Ba2TiSnS6 (space group #148) / PET-OMat-S (machine-learned potential) (remark: doubtful: the cell and its end members may not have kept one structure) / E_mix (ref. BaSnS3 and BaTiS3, both R-3c): 26.25 meV atom⁻¹